DFT results

* Au2 Cs3 P2 Rb1 (Pm): r2SCAN + spin-orbit coupling VB spin splitting 0.00 meV, k-linear spin-splitting coefficient of the valence band 0.07 eV Å, spin-splitting energy ΔE (CB) 0.00 meV, conduction band spin splitting parameter αc 0.13 eV Å
* Ba1 Ga2 Pd2 Sr1 (P-3m1): r²SCAN energy width ΔE of the hyperbolic window 0.00 eV, average interband ε₂ between 800 and 2500 nm 31
* Chevrel phase TbMo6Se8: r²SCAN average interband ε₂ between 800 and 2500 nm 3.8
* Nb6RuIn (Pm-3): r²SCAN bulk modulus B 190 GPa
* YSn (Cmcm): r²SCAN net spin magnetic moment including spin–orbit interaction 0.08 μB per formula unit
* In2Ti3Se6 (P-1): HSE06 calculated bandgap 0.11 eV
* Au1 Ba2 Lu1 O6 (Fm-3m): r²SCAN electron effective mass m* 0.53 m_0
* Cr3 K1 Mn2 Te8 (C2/m): r2SCAN+rVV10 magnetic polarization J 0.53 T, spin polarization ratio at the Fermi level 77 %